DFT results

* BiRh6Sn3Sr [P-6m2, #187]: PET-OMAD-S (machine-learned potential) (remark: without LO-TO splitting) top zone-centre optical mode 215 cm^-1
* AuNb3 [P4/nmm, #129]: HSE06 ΔEf -0.1 eV/atom
* Au3Ge [P63/mmc]: AM05 average DOS within approximately ±0.2 eV of the Fermi level 0.294 states/eV per atom
* ordered SnSe0.5Te0.5 [Cm, #8], uniaxial strain ε = +0.5% along [100]: rev-vdW-DF2 energy difference ΔE with respect to the unstrained lattice 0.108 meV atom⁻¹, axial stress under uniaxial loading (tensile positive) 0.255 GPa
* O8Si2SnZr [I-4, #82], biaxially strained by -1.5% in the (001) plane: HSE06 strong-absorption edge at α = 10 × 10⁴ cm⁻¹ 5.713 eV, reflectivity R(λ = 589 nm) 10.21 %, refractive index at a wavelength of 589 nm 1.939, absorption index k at 589 nm 0.000, refractive index at a wavelength of 193 nm 2.239, absorption index k at 193 nm 0.346
* Hf2RhZn3 [P4mm, #99]: r2SCAN reflectivity R(λ = 589 nm) 56.78 %, refractive index at a wavelength of 589 nm 2.830, absorption index k at 589 nm 3.395, refractive index at a wavelength of 193 nm 1.232, absorption index k at 193 nm 2.457
* ordered Cd0.5Hg0.5Se0.75S0.25 [Pm, #6]: LDA (remark: doubtful: it includes the strain energy of another functional's geometry) ΔEf -0.4 eV/atom
* IrNi5 [P-62m, #189], (0001) plane strained biaxially by +1.5%, remaining dimensions unchanged: MACE-MPA-0 (machine-learned potential) energy difference ΔE with respect to the unstrained lattice 8.434 meV atom⁻¹, average in-plane normal stress (+ tensile, − compressive) 7.431 GPa
* Co3Pt2W3 [Pmm2, #25]: PBEsol ΔEf 0.1 eV/atom
* InNZr2 MAX phase, uniaxial strain ε = +1% along [0001]: LDA theoretical band gap Eg 0.0 eV
* AgF6Ru [R-3, #148], uniaxial strain ε = -1.2% along [0001]: PET-OMat-S (machine-learned potential) cell volume per atom 17 Å3/atom
* CdO8SrW2 [I-4, #82]: PET-MAD-S 1.6 (machine-learned potential) K0 90 GPa